Computed values

tetragonal ordered FeSe0.5Te0.5 in P4mm, two-dimensional crystal, thickness of 2 layers by rev-vdW-DF2 → mean distance to the nearest neighbour 2.432 Å, height between the outermost atoms 9.655 Å, mean spacing of the layers 6.201 Å